Simulation summary

r2SCAN+rVV10 gives a gain peak (mostly the N-H stretch of hydrogen-bonded NH bonded to two Si) in the infrared difference spectrum (after less before, reacting groups only, field normal to the surface, 20 cm-1 line width) of the step N-H* + SiPh(OMe)3 → N-SiPh(OMe)2* + MeOH on β-Si3N4(0001) with 6.0 NH2 and 6.0 NH per nm² (1.5 nm² cell) (remark: such values missed their lab check in r2SCAN+rVV10; the product may have lower forms) a wave number (harmonic) of 3238 cm^-1.
DFT (PBEsol) gives the band of the Si-O stretch of OH bonded to Si (mixed with the motion of the slab's own bonds; 4 modes per cell) at the reacting site after the step O-H* + SiMe3(NEt2) → O-SiMe2(NEt2)* + CH4 on a-SiO₂ surface at a coverage of 4.1 OH/nm² (slab model with a cell area of 1.5 nm²) (remark: such values missed their lab check in r2SCAN+rVV10; one small patch, and a learned potential made the glass; the product may have lower forms) a mean harmonic wavenumber weighted by IR intensity of 981 cm^-1.
PBEsol at r2SCAN's lattice predicts that a lithium interstitial defect adjacent to a lithium-on-zinc substitution (Liᵢ–Li_Zn) in O1 Zn1 (charge 0, Cs symmetry, local vibrational mode: the 3rd highest of 8, mostly of atoms other than the defect's Li and Li) (remark: its lab check passed, but had no case like this; the structure may be metastable in r2SCAN; may lie within the host's longitudinal optical band) has a wave number within the harmonic approximation of 569 cm^-1.
r2SCAN meta-GGA gives a hydrogen interstitial defect adjacent to a missing lanthanum atom (Hᵢ–V_La) in rhombohedral LaAlO₃ [R3̄c] (charge -2, C2 symmetry, local vibrational mode: the 2nd highest of 2, a bend or wag of H across its bond to O) a wave number within the harmonic approximation of 972 cm^-1 and an ω_harm (¹⁶O→¹⁸O, one O at 0.97 Å from defect H) of 969 cm^-1.
rev-vdW-DF2 gives the band of the C-C stretch of CH bonded to two C and W (mixed with the bend of CH bonded to two C and three W; the lower in wavenumber of 2 such; 2 modes per cell) at the reacting site after the step RuCp2 → Ru(C5H5)* + C5H5* on clean W(110) surface (slab model with a cell area of 1.1 nm²) (remark: such values missed their lab check in r2SCAN+rVV10; the product may have lower forms) a mean harmonic wavenumber weighted by IR intensity of 938 cm^-1.
rev-vdW-DF2 gives the band of the bend of OH bonded to two Hf (mixed with the Hf-O stretch of OH bonded to two Hf; the 5th highest in wavenumber of 5 such; 5 modes per cell) at the reacting site after the step O-H* + O-HfCl3* → (O)2HfCl2* + HCl (earlier: HfCl4 binds at O-H and loses Cl as HCl) on a-HfO₂ surface at a coverage of 6.7 OH/nm² (slab model with a cell area of 1.2 nm²) (remark: such values missed their lab check in r2SCAN+rVV10; one small patch, and a learned potential made the glass; the product may have lower forms) a mean harmonic wavenumber weighted by IR intensity of 584 cm^-1.
RPBE predicts that N on Ge's site next to interstitial O in diamond-cubic Ge [Fd-3m] (at the measured lattice, charge +1, Cs symmetry, local vibrational mode: the 2nd highest of 5) has a vibrational wavenumber in the harmonic approximation using a cell with 64 sites and a single k point of 510 cm^-1.
rev-vdW-DF2 gives the band of the Si-P stretch of PH2 bonded to Si (mixed with the motion of the slab's own bonds; one mode per cell) at the reacting site after the step PH3(g) → PH2* + H* (at the two atoms of one dimer (bare Si and bare Si)) on clean Si₀.₂₅Ge₀.₇₅(001)(2×1) (slab model with a cell area of 2.5 nm²) (remark: the product may have lower forms) a wave number (harmonic) of 441 cm^-1.
PBEsol at r2SCAN's lattice predicts that a nitrogen-on-oxygen substitution adjacent to a lithium-on-gallium substitution (N_O–Li_Ga) in monoclinic Ga₂O₃ (charge +2, at a 3-fold site of O and a 4-fold site of Ga, C1 symmetry, local vibrational mode: the highest of 3) (remark: its lab check passed, but had no case like this) has a vibrational wavenumber in the harmonic approximation using a cell with 80 sites and a single k point of 1104 cm^-1.
HSE06 at r2SCAN's lattice predicts that the carbon self-interstitial adjacent to a sulfur-on-carbon substitution (Cᵢ–S_C) in 4H-SiC (4H polytype, charge +1, C1 symmetry, local vibrational mode: the highest of 2 found about its light atoms, mainly a stretch of C-C) has a wave number within the harmonic approximation of 1419 cm^-1.
rev-vdW-DF2 predicts that the band of the symmetric Rh-C stretch of CH3 bonded to two Rh (one mode per cell) at the reacting site before the step Me* + H* → CH4 (earlier: CH4 dissociates at a bond to H) on clean Rh(111) surface (slab model with a cell area of 1.0 nm²) (remark: such values missed their lab check in r2SCAN+rVV10) has a wave number (harmonic) of 414 cm^-1.
rev-vdW-DF2 gives the band of the bend of OH bonded to Ga and In (the 4th highest in wavenumber of 5 such; one mode per cell) at the reacting site after the step O-SiH2(NEt2)* + H2O → O-SiH2(OH)* + HNEt2 (earlier: SiH2(NEt2)2 binds at O-H and loses NEt2 as HNEt2) on a-InGaZnO₄ surface at a coverage of 6.9 OH/nm² (slab model with a cell area of 1.2 nm²) (remark: such values missed their lab check in r2SCAN+rVV10; one small patch, and a learned potential made the glass; the product may have lower forms) a wave number (harmonic) of 801 cm^-1.